Simulation summary

Task: estimate the r²SCAN result for hexagonal close-packed zinc metal.
Answer: DOS within ~0.4 eV of E$_F$ 0.229 states/eV per atom, ħω_p (directional average) 8.589 eV, bare in-plane plasma frequency ω$_p$,ab 7.872 eV, bare c-axis plasma frequency ω$_p$,c 9.869 eV, direction-averaged resistivity scaling figure of merit (ρ$_{0λ}$) 9.356 10⁻¹⁶ Ω m² and ab-plane ρ × λ 10.81 10⁻¹⁶ Ω m²
When Zn (P63/mmc) is measured, the plasma energy is 10 eV.

Task: estimate the GGA-PBEsol result for Sn$_2$HgCdSe$_2$ in Pm, #6.
Answer: DOS within ~0.4 eV of E$_F$ 0.309 states/eV per atom, ω$_{max}$(Γ) of the simulation cell 153.6 cm-1 and mixing energy relative to HgSnSe and CdSnSe in the P3m1 structure 1.464 meV/atom

Q: What does r²SCAN give for Ca$_2$O$_2$BrCl$_2$ in C2/m, #12?
A: The DOS within ~0.4 eV of E$_F$ is 0.343 states/eV per atom and the ω$_{max}$(Γ) of the simulation cell is 1074 cm-1.

Task: estimate the BEEF-vdW result for MoNb$_7$Al$_4$ in I4/mmm, #139.
Answer: DOS within ~0.4 eV of E$_F$ 0.807 states/eV per atom

Q: What does mBEEF give for B1 chromium monocarbide?
A: The DOS within ~0.4 eV of E$_F$ is 0.527 states/eV per atom, the spin polarization P close to the Fermi level is 78.18 % and the largest local magnetic moment (spin contribution) is 2.193 μ_B.

Q: What does GGA-PBEsol give for TiBiCuS$_4$ in Imma, #74?
A: The DOS within ~0.4 eV of E$_F$ is 0.188 states/eV per atom, the polycrystalline shear modulus in the Voigt-Reuss-Hill approximation is 34.71 GPa, the modulus of elasticity (Hill average) is 90.77 GPa, the isotropic Poisson ratio (VRH) is 0.307, the polycrystalline longitudinal elastic wave velocity v$_l$ is 4.862 km s⁻¹ and the transverse wave speed c$_T$ in a polycrystalline solid is 2.563 km s⁻¹.

Task: estimate the optB88-vdW result for MnAuRhTa in I-4m2, #119.
Answer: DOS within ~0.4 eV of E$_F$ 0.667 states/eV per atom and largest local magnetic moment (spin contribution) 2.782 μ_B

Task: estimate the r²SCAN result for Pd2Ag2Al in Fmmm.
Answer: DOS within ~0.4 eV of E$_F$ 0.264 states/eV per atom

Task: estimate the r²SCAN+SOC result for Bi$_2$Sn$_3$Cd$_3$AsSb$_3$ in Cm, #8.
Answer: DOS within ~0.4 eV of E$_F$ 0.205 states/eV per atom

Q: What does HSE12s give for Nb$_8$TeS$_3$ in I4mm, #107?
A: The DOS within ~0.4 eV of E$_F$ is 0.489 states/eV per atom.

Task: estimate the WC result for C$_2$GeSi$_9$ in P3m1, #156.
Answer: DOS within ~0.4 eV of E$_F$ 0.124 states/eV per atom

Task: estimate the r²SCAN+SOC result for HfCrAs$_2$ in P-3m1, #164.
Answer: DOS within ~0.4 eV of E$_F$ 0.419 states/eV per atom, largest local magnetic moment (spin contribution) 3.254 μ_B and highest atom-resolved orbital moment m$_L$ in absolute value 0.018 μ_B